Computed values

DFT-r2SCAN run on Sc3RuC4 (C2/m) finished: volume-normalized absorption cross section of a small nanosphere in water (400–700 nm) = 13 μm²/μm³, volume-normalized absorption cross section of a small nanosphere in water (700–1350 nm) = 4.7 μm²/μm³
DFT-r2SCAN run on Co4 Zn3 (I4/mmm, No. 139) finished: volume-normalized absorption cross section of a small nanosphere in water (400–700 nm) = 17 μm²/μm³, volume-normalized absorption cross section of a small nanosphere in water (700–1350 nm) = 4.3 μm²/μm³
DFT-r2SCAN run on Be4 Tc1 Ti1 (F-43m, No. 216) finished: volume-normalized absorption cross section of a small nanosphere in water (400–700 nm) = 7.8 μm²/μm³, volume-normalized absorption cross section of a small nanosphere in water (700–1350 nm) = 3.2 μm²/μm³
DFT-r2SCAN run on Ag7 Au3 Sb1 (P3m1, No. 156) finished: volume-normalized absorption cross section of a small nanosphere in water (400–700 nm) = 25 μm²/μm³, volume-normalized absorption cross section of a small nanosphere in water (700–1350 nm) = 3.3 μm²/μm³
DFT-r2SCAN run on Al1 Sb2 Ti5 (I4/mcm, No. 140) finished: volume-normalized absorption cross section of a small nanosphere in water (400–700 nm) = 16 μm²/μm³, volume-normalized absorption cross section of a small nanosphere in water (700–1350 nm) = 6.0 μm²/μm³
r2SCAN+rVV10 run on Sb2 Y1 (Pnma, No. 62) finished: volume-normalized absorption cross section of a small nanosphere in water (400–700 nm) = 10 μm²/μm³, volume-normalized absorption cross section of a small nanosphere in water (700–1350 nm) = 4.7 μm²/μm³
DFT-r2SCAN run on In4 Ir2 Y3 (P-6, No. 174) finished: volume-normalized absorption cross section of a small nanosphere in water (400–700 nm) = 14 μm²/μm³, volume-normalized absorption cross section of a small nanosphere in water (700–1350 nm) = 6.7 μm²/μm³
DFT-r2SCAN run on Au4 Bi1 Ca5 (P4/mmm, No. 123) finished: volume-normalized absorption cross section of a small nanosphere in water (400–700 nm) = 40 μm²/μm³, volume-normalized absorption cross section of a small nanosphere in water (700–1350 nm) = 4.7 μm²/μm³
DFT-r2SCAN run on Mg5Ru (C2/m) finished: volume-normalized absorption cross section of a small nanosphere in water (400–700 nm) = 12 μm²/μm³, volume-normalized absorption cross section of a small nanosphere in water (700–1350 nm) = 5.5 μm²/μm³
DFT-r2SCAN run on Fe1 Ge4 Ni1 (I4/mcm, No. 140) finished: volume-normalized absorption cross section of a small nanosphere in water (400–700 nm) = 10 μm²/μm³, volume-normalized absorption cross section of a small nanosphere in water (700–1350 nm) = 3.2 μm²/μm³
DFT-r2SCAN run on Al1 Rh7 (Fm-3m, No. 225) finished: volume-normalized absorption cross section of a small nanosphere in water (400–700 nm) = 9.9 μm²/μm³, volume-normalized absorption cross section of a small nanosphere in water (700–1350 nm) = 1.8 μm²/μm³
DFT-r2SCAN run on Au3 Pd4 Sb2 (C2/m, No. 12) finished: volume-normalized absorption cross section of a small nanosphere in water (400–700 nm) = 21 μm²/μm³, volume-normalized absorption cross section of a small nanosphere in water (700–1350 nm) = 5.5 μm²/μm³
DFT-r2SCAN run on Ca1 Hf2 Pd3 (P4/mmm, No. 123) finished: volume-normalized absorption cross section of a small nanosphere in water (400–700 nm) = 28 μm²/μm³, volume-normalized absorption cross section of a small nanosphere in water (700–1350 nm) = 6.6 μm²/μm³
r2SCAN+rVV10 run on Ca4YSe5 (I4/mmm) finished: volume-normalized absorption cross section of a small nanosphere in water (400–700 nm) = 1.4 μm²/μm³, volume-normalized absorption cross section of a small nanosphere in water (700–1350 nm) = 19 μm²/μm³
DFT-r2SCAN run on Al2 Ba1 Pd3 (P6/mmm, No. 191) finished: volume-normalized absorption cross section of a small nanosphere in water (400–700 nm) = 31 μm²/μm³, volume-normalized absorption cross section of a small nanosphere in water (700–1350 nm) = 4.5 μm²/μm³
DFT-r2SCAN run on Pd2 Si1 Tm1 (Pnma, No. 62) finished: volume-normalized absorption cross section of a small nanosphere in water (400–700 nm) = 17 μm²/μm³, volume-normalized absorption cross section of a small nanosphere in water (700–1350 nm) = 5.0 μm²/μm³
DFT-r2SCAN run on Ba1 Ni1 Sn2 (Cmmm, No. 65) finished: volume-normalized absorption cross section of a small nanosphere in water (400–700 nm) = 21 μm²/μm³, volume-normalized absorption cross section of a small nanosphere in water (700–1350 nm) = 7.9 μm²/μm³
r2SCAN+rVV10 run on Te2 Zr1 (C2/m, No. 12) finished: volume-normalized absorption cross section of a small nanosphere in water (400–700 nm) = 21 μm²/μm³, volume-normalized absorption cross section of a small nanosphere in water (700–1350 nm) = 4.2 μm²/μm³
DFT-r2SCAN run on Ag1 Si3 Y2 (Imm2, No. 44) finished: volume-normalized absorption cross section of a small nanosphere in water (400–700 nm) = 15 μm²/μm³, volume-normalized absorption cross section of a small nanosphere in water (700–1350 nm) = 5.3 μm²/μm³
DFT-r2SCAN run on Hf1 Sc2 Se4 (Cmmm, No. 65) finished: volume-normalized absorption cross section of a small nanosphere in water (400–700 nm) = 10 μm²/μm³, volume-normalized absorption cross section of a small nanosphere in water (700–1350 nm) = 22 μm²/μm³
DFT-r2SCAN run on Al4 Ga1 Pd3 Y2 (P-4m2, No. 115) finished: volume-normalized absorption cross section of a small nanosphere in water (400–700 nm) = 25 μm²/μm³, volume-normalized absorption cross section of a small nanosphere in water (700–1350 nm) = 5.0 μm²/μm³
DFT-r2SCAN run on Nb4 S8 Sc1 (P63/mmc, No. 194) finished: volume-normalized absorption cross section of a small nanosphere in water (400–700 nm) = 8.4 μm²/μm³, volume-normalized absorption cross section of a small nanosphere in water (700–1350 nm) = 1.5 μm²/μm³
r2SCAN+rVV10 run on graphite (C) (P63/mmc) finished: volume-normalized absorption cross section of a small nanosphere in water (400–700 nm) = 10 μm²/μm³, volume-normalized absorption cross section of a small nanosphere in water (700–1350 nm) = 5.9 μm²/μm³
DFT-r2SCAN run on Cu3 Ni1 (Imm2, No. 44) finished: volume-normalized absorption cross section of a small nanosphere in water (400–700 nm) = 18 μm²/μm³, volume-normalized absorption cross section of a small nanosphere in water (700–1350 nm) = 4.2 μm²/μm³
DFT-r2SCAN run on Ge2 Rh1 (I4/mcm, No. 140) finished: volume-normalized absorption cross section of a small nanosphere in water (400–700 nm) = 13 μm²/μm³, volume-normalized absorption cross section of a small nanosphere in water (700–1350 nm) = 5.4 μm²/μm³
DFT-r2SCAN run on Al5 Zn1 (Amm2, No. 38) finished: volume-normalized absorption cross section of a small nanosphere in water (400–700 nm) = 1.7 μm²/μm³, volume-normalized absorption cross section of a small nanosphere in water (700–1350 nm) = 0.54 μm²/μm³
r2SCAN+rVV10 run on Ba6 Bi2 F1 N1 (Fm-3m, No. 225) finished: volume-normalized absorption cross section of a small nanosphere in water (400–700 nm) = 8.6 μm²/μm³, volume-normalized absorption cross section of a small nanosphere in water (700–1350 nm) = 19 μm²/μm³
DFT-r2SCAN run on Ga3 Ge2 Y3 (Cmcm, No. 63) finished: volume-normalized absorption cross section of a small nanosphere in water (400–700 nm) = 13 μm²/μm³, volume-normalized absorption cross section of a small nanosphere in water (700–1350 nm) = 5.7 μm²/μm³
DFT-r2SCAN run on Pd1 Si2 (Cmce, No. 64) finished: volume-normalized absorption cross section of a small nanosphere in water (400–700 nm) = 11 μm²/μm³, volume-normalized absorption cross section of a small nanosphere in water (700–1350 nm) = 6.4 μm²/μm³
DFT-r2SCAN run on Ca2 Cu1 P3 Pt4 (P-4m2, No. 115) finished: volume-normalized absorption cross section of a small nanosphere in water (400–700 nm) = 20 μm²/μm³, volume-normalized absorption cross section of a small nanosphere in water (700–1350 nm) = 8.0 μm²/μm³
DFT-r2SCAN run on Co1 Ga4 La1 (Pmma, No. 51) finished: volume-normalized absorption cross section of a small nanosphere in water (400–700 nm) = 11 μm²/μm³, volume-normalized absorption cross section of a small nanosphere in water (700–1350 nm) = 2.6 μm²/μm³
DFT-r2SCAN run on B2 YMg (Pm-3m) finished: volume-normalized absorption cross section of a small nanosphere in water (400–700 nm) = 20 μm²/μm³, volume-normalized absorption cross section of a small nanosphere in water (700–1350 nm) = 6.7 μm²/μm³